At the r2SCAN+U and HSE06 level, VMoO5 [Cm] shows a ν of the strongest IR band of 482 cm^-1, an integrated intensity of the strongest infrared absorption band of 3014 km/mol, a total integrated IR intensity of 8939 km/mol and a highest LO frequency of the IR-active modes of 1011 cm^-1.
According to r2SCAN and PBEsol+U, BaDy2CuO5 [Pnma, no. 62] has a ν of the strongest IR band of 268 cm^-1, an integrated intensity of the strongest infrared absorption band of 1072 km/mol, a total integrated IR intensity of 6505 km/mol and a highest LO frequency of the IR-active modes of 610 cm^-1.
According to r²SCAN, Y2Ti2SiO9 [C2/m] has a ν of the strongest IR band of 509 cm^-1, an integrated intensity of the strongest infrared absorption band of 1310 km/mol, a total integrated IR intensity of 17661 km/mol and a highest LO frequency of the IR-active modes of 1135 cm^-1.
According to r2SCAN+rVV10 and r2SCAN, Ba2Sr3CaTe6 [C2/m, no. 12] has a ν of the strongest IR band of 125 cm^-1, an integrated intensity of the strongest infrared absorption band of 344 km/mol, a total integrated IR intensity of 2069 km/mol and a highest LO frequency of the IR-active modes of 175 cm^-1.
According to r²SCAN, Ag2InGaO4 [P-3m1, no. 164] has a ν of the strongest IR band of 535 cm^-1, an integrated intensity of the strongest infrared absorption band of 1583 km/mol, a total integrated IR intensity of 4259 km/mol and a highest LO frequency of the IR-active modes of 668 cm^-1.
At the r²SCAN level, Sr4Zn3F14 [P-62m, no. 189] shows a ν of the strongest IR band of 257 cm^-1, an integrated intensity of the strongest infrared absorption band of 650 km/mol, a total integrated IR intensity of 4502 km/mol and a highest LO frequency of the IR-active modes of 499 cm^-1.
At the r²SCAN level, Na5NbO5 [C2/c] shows a ν of the strongest IR band of 601 cm^-1, an integrated intensity of the strongest infrared absorption band of 1064 km/mol, a total integrated IR intensity of 5378 km/mol and a highest LO frequency of the IR-active modes of 751 cm^-1.
At the r2SCAN+U and HSE06 level, La2NiTiO6 [P21/c, no. 14] shows a ν of the strongest IR band of 365 cm^-1, an integrated intensity of the strongest infrared absorption band of 1321 km/mol, a total integrated IR intensity of 11455 km/mol and a highest LO frequency of the IR-active modes of 686 cm^-1.
At the r²SCAN level, KNdPdO3 [C2/m] shows a ν of the strongest IR band of 647 cm^-1, an integrated intensity of the strongest infrared absorption band of 1104 km/mol, a total integrated IR intensity of 3822 km/mol and a highest LO frequency of the IR-active modes of 725 cm^-1.
According to r2SCAN+rVV10 and r2SCAN, Bi2AlSe2BrCl4 [P-1] has a ν of the strongest IR band of 512 cm^-1, an integrated intensity of the strongest infrared absorption band of 685 km/mol, a total integrated IR intensity of 2571 km/mol and a highest LO frequency of the IR-active modes of 541 cm^-1.
According to r2SCAN+rVV10 and HSE06, BaSrMnSe3 [Pnma, no. 62] has a ν of the strongest IR band of 125 cm^-1, an integrated intensity of the strongest infrared absorption band of 201 km/mol, a total integrated IR intensity of 1092 km/mol and a highest LO frequency of the IR-active modes of 251 cm^-1.
According to r2SCAN+U and HSE06, schafarzikite-type NiSb2O4 has a ν of the strongest IR band of 577 cm^-1, an integrated intensity of the strongest infrared absorption band of 1371 km/mol, a total integrated IR intensity of 4845 km/mol and a highest LO frequency of the IR-active modes of 720 cm^-1.
According to r²SCAN, TiMnCoGe [F-43m, no. 216] has a ν of the strongest IR band of 276 cm^-1, an integrated intensity of the strongest infrared absorption band of 2212 km/mol, a total integrated IR intensity of 5283 km/mol and a highest LO frequency of the IR-active modes of 371 cm^-1.
At the r2SCAN+U and HSE06 level, FeGeSbO6 [P-31c, no. 163] shows a ν of the strongest IR band of 514 cm^-1, an integrated intensity of the strongest infrared absorption band of 2592 km/mol, a total integrated IR intensity of 8305 km/mol and a highest LO frequency of the IR-active modes of 744 cm^-1.
At the r2SCAN+U and HSE06 level, Sr2MnMoO6 [P21/c] shows a ν of the strongest IR band of 560 cm^-1, an integrated intensity of the strongest infrared absorption band of 1524 km/mol, a total integrated IR intensity of 12301 km/mol and a highest LO frequency of the IR-active modes of 740 cm^-1.
At the r2SCAN+U and HSE06 level, Sr6YFe(BO3)6 [R-3] shows a ν of the strongest IR band of 1192 cm^-1, an integrated intensity of the strongest infrared absorption band of 7789 km/mol, a total integrated IR intensity of 24994 km/mol and a highest LO frequency of the IR-active modes of 1352 cm^-1.
At the r²SCAN level, CaCuRhF6 [P42nm, no. 102] shows a ν of the strongest IR band of 450 cm^-1, an integrated intensity of the strongest infrared absorption band of 923 km/mol, a total integrated IR intensity of 2664 km/mol and a highest LO frequency of the IR-active modes of 521 cm^-1.
According to r²SCAN, Rb2WO4 [C2/m] has a ν of the strongest IR band of 830 cm^-1, an integrated intensity of the strongest infrared absorption band of 647 km/mol, a total integrated IR intensity of 2291 km/mol and a highest LO frequency of the IR-active modes of 937 cm^-1.
According to r²SCAN, orthorhombic magnesium germanium nitride has a ν of the strongest IR band of 617 cm^-1, an integrated intensity of the strongest infrared absorption band of 728 km/mol, a total integrated IR intensity of 3627 km/mol and a highest LO frequency of the IR-active modes of 834 cm^-1.
According to r²SCAN, SrAl2Sb2O7 [R32, no. 155] has a ν of the strongest IR band of 717 cm^-1, an integrated intensity of the strongest infrared absorption band of 2753 km/mol, a total integrated IR intensity of 7243 km/mol and a highest LO frequency of the IR-active modes of 1006 cm^-1.
At the r2SCAN+rVV10 and HSE06 level, CuN4H12I4 [C2/m] shows a ν of the strongest IR band of 3359 cm^-1, an integrated intensity of the strongest infrared absorption band of 1893 km/mol, a total integrated IR intensity of 8846 km/mol and a highest LO frequency of the IR-active modes of 3483 cm^-1.
According to r2SCAN+U and HSE06, Ca3CoNb2O9 [P21/c, no. 14] has a ν of the strongest IR band of 561 cm^-1, an integrated intensity of the strongest infrared absorption band of 1922 km/mol, a total integrated IR intensity of 18406 km/mol and a highest LO frequency of the IR-active modes of 798 cm^-1.
According to r²SCAN, Zr2Pt2InSb [I-42d] has a ν of the strongest IR band of 187 cm^-1, an integrated intensity of the strongest infrared absorption band of 378 km/mol, a total integrated IR intensity of 982 km/mol and a highest LO frequency of the IR-active modes of 223 cm^-1.
According to r²SCAN, Na2Ca3Ta2O9 [R32, no. 155] has a ν of the strongest IR band of 651 cm^-1, an integrated intensity of the strongest infrared absorption band of 1659 km/mol, a total integrated IR intensity of 11391 km/mol and a highest LO frequency of the IR-active modes of 827 cm^-1.
According to r2SCAN+rVV10 and r2SCAN, Ca2TeSe [R-3m, no. 166] has a ν of the strongest IR band of 172 cm^-1, an integrated intensity of the strongest infrared absorption band of 757 km/mol, a total integrated IR intensity of 1142 km/mol and a highest LO frequency of the IR-active modes of 246 cm^-1.
At the r2SCAN+rVV10 and r2SCAN level, rucklidgeite (PbBi2Te4) shows a ν of the strongest IR band of 59 cm^-1, an integrated intensity of the strongest infrared absorption band of 2903 km/mol, a total integrated IR intensity of 3668 km/mol and a highest LO frequency of the IR-active modes of 141 cm^-1.
According to r²SCAN, Ba2TaN3 [C2/c, no. 15] has a ν of the strongest IR band of 679 cm^-1, an integrated intensity of the strongest infrared absorption band of 1755 km/mol, a total integrated IR intensity of 7112 km/mol and a highest LO frequency of the IR-active modes of 950 cm^-1.
According to r²SCAN, α-lanthanum disulphide has a ν of the strongest IR band of 197 cm^-1, an integrated intensity of the strongest infrared absorption band of 378 km/mol, a total integrated IR intensity of 1321 km/mol and a highest LO frequency of the IR-active modes of 298 cm^-1.
According to r²SCAN, NaHoGeO4 [Pnma, no. 62] has a ν of the strongest IR band of 649 cm^-1, an integrated intensity of the strongest infrared absorption band of 543 km/mol, a total integrated IR intensity of 3957 km/mol and a highest LO frequency of the IR-active modes of 859 cm^-1.
According to r2SCAN+rVV10 and r2SCAN, HoSI [Pmmn] has a ν of the strongest IR band of 249 cm^-1, an integrated intensity of the strongest infrared absorption band of 481 km/mol, a total integrated IR intensity of 907 km/mol and a highest LO frequency of the IR-active modes of 339 cm^-1.
According to r²SCAN, Na2PtSe2 [Cmc21, no. 36] has a ν of the strongest IR band of 217 cm^-1, an integrated intensity of the strongest infrared absorption band of 140 km/mol, a total integrated IR intensity of 610 km/mol and a highest LO frequency of the IR-active modes of 234 cm^-1.
At the r2SCAN+U and HSE06 level, Ba4MnTaO8 [Cmmm, no. 65] shows a ν of the strongest IR band of 263 cm^-1, an integrated intensity of the strongest infrared absorption band of 2321 km/mol, a total integrated IR intensity of 13280 km/mol and a highest LO frequency of the IR-active modes of 635 cm^-1.